Calculated properties

CoSi$_2$ (cobalt disilicide) [No. 225], gallium-for-cobalt substitution (Ga$_{\mathrm{Co}}$); RPBE + defect scattering theory (remark: not checked against measurements); Δρ$_0$/c in the dilute limit 3.92 μΩ cm per at.%